Within LDA, tetragonal Cu2 Li1 Ni1 (space group P4/mmm) is found to have a lattice constant a of 3.512 Å and a lattice constant c of 3.415 Å.

A sheet of HfTaSe4 (space group P2/m) (2 layers) was studied in PBE+D3(BJ), where its density of states within about 0.2 eV of the Fermi level equals 0.374 states/eV per atom.